Ba4Bi3O10 [I4/mmm, #139]; r²SCAN; R at λ = 450 nm 14 %; R at λ = 550 nm 7 %; R at λ = 633 nm 2 %; R at λ = 650 nm 1 %
Y3Rh2PtSn3 [P-62m, #189]; r²SCAN; R at λ = 450 nm 48 %; R at λ = 550 nm 51 %; R at λ = 633 nm 48 %; R at λ = 650 nm 48 %
CaPt4Sn [F-43m, #216]; r²SCAN; R at λ = 450 nm 58 %; R at λ = 550 nm 63 %; R at λ = 633 nm 59 %; R at λ = 650 nm 58 %
Ti2Ni2Pd [P4/mbm]; r²SCAN; R at λ = 450 nm 56 %; R at λ = 550 nm 51 %; R at λ = 633 nm 49 %; R at λ = 650 nm 48 %
La2Cu2Ga3 [C2/m, #12]; r²SCAN; R at λ = 450 nm 56 %; R at λ = 550 nm 56 %; R at λ = 633 nm 56 %; R at λ = 650 nm 56 %
Pd5Ge2 [C2/c, #15]; r²SCAN; R at λ = 450 nm 49 %; R at λ = 550 nm 53 %; R at λ = 633 nm 56 %; R at λ = 650 nm 56 %
YPt8Ag3 [R3m, #160]; r²SCAN; R at λ = 450 nm 55 %; R at λ = 550 nm 61 %; R at λ = 633 nm 62 %; R at λ = 650 nm 63 %
Pt3Sb2 [Ibam]; r²SCAN; R at λ = 450 nm 50 %; R at λ = 550 nm 53 %; R at λ = 633 nm 58 %; R at λ = 650 nm 60 %
Pt4Sb [Imma, #74]; r²SCAN; R at λ = 450 nm 59 %; R at λ = 550 nm 60 %; R at λ = 633 nm 62 %; R at λ = 650 nm 63 %
Ta2NiAs [Amm2]; r²SCAN; R at λ = 450 nm 48 %; R at λ = 550 nm 52 %; R at λ = 633 nm 52 %; R at λ = 650 nm 52 %
PaCo3P [I4mm]; r²SCAN; R at λ = 450 nm 59 %; R at λ = 550 nm 61 %; R at λ = 633 nm 58 %; R at λ = 650 nm 58 %
WRuRhPt [Pmmm, #47]; r²SCAN; R at λ = 450 nm 66 %; R at λ = 550 nm 67 %; R at λ = 633 nm 67 %; R at λ = 650 nm 67 %